Computed values

## La3Co (Pnma)
DFT-r2SCAN results
formation energy: -0.02 eV/atom

## CuCoCr4S8 (F-43m, no. 216)
DFT-r2SCAN results
formation energy: -0.91 eV/atom

## Y2Se3 (C2/c, no. 15)
r2SCAN+rVV10 results
nearest neighbours (Y–Se): 2.82 Å

## Cu2GeSe3 (Cmc21, no. 36)
DFT-r2SCAN results
hole mass (along c): 0.86 m_e
hole mass (along b): 0.99 m_e
hole mass (along a): 2.3 m_e
experiment: Cu2GeSe3 (Imm2): hole mass 0.4 m_e

## LaPt5Ge2 (Immm)
DFT-r2SCAN results
elastic constant (C11): 216 GPa
elastic constant (C12): 133 GPa
elastic constant (C13): 126 GPa
elastic constant (C22): 346 GPa
elastic constant (C23): 141 GPa
elastic constant (C33): 244 GPa

## Y4PtSeS2 (P2/m)
DFT-r2SCAN results
unscreened plasma energy of free electrons: 2.98 eV
least unscreened plasma energy over polarisations: 2.76 eV
lowest plasmon: 12.64 eV
sunlight absorbed by an opaque piece: 54 %
daylight through a 10 nm film: 54 %
width of hyperbolic range: 0.00 eV

## Ba2Pd5B4 (C2/m, no. 12)
DFT-r2SCAN results
electrons per atom (filled shells, Ba 5p): 6.0
band centre from the Fermi level (filled shells, Ba 5p): -13.53 eV
electrons per atom (filled shells, Pd 4d): 9.3
band centre from the Fermi level (filled shells, Pd 4d): -3.17 eV
electrons per atom (filled shells, B 2p): 2.7
band centre from the Fermi level (filled shells, B 2p): -4.00 eV

## LiGeBr3 (R3c, no. 161)
r2SCAN+rVV10 results
formation energy: -1.02 eV/atom